Simulation summary

[r2SCAN+D4] C₅N₄ (R3c), at 0.5 GPa: calculated band gap E_g = 6.15 eV
[r²SCAN] PbSi₃Ge₄ (R3m): average volume per atom = 23.6 Å3/atom